Calculated properties

r²SCAN+rVV10 run on Ir(111)-(2×2)-O (θ = 1/4, fcc sites), Ti atom (bonded to 4 Br, and to O and Ir of the surface) of intact adsorbed TiBr4, surface coverage 0.98 nm⁻² (remark: at best metastable, as a reacted form is lower; a bond of the surface opens) finished: smallest bond length d(Ti–Br) = 2.35 Å, length of the longest titanium–bromine bond = 2.60 Å, Ti(adsorbate)-O(surface) bond distance = 1.71 Å, Ti(adsorbate)-Ir(surface) bond distance = 3.24 Å, vertical position with respect to the top non-H surface atom prior to adsorption = 1.6 Å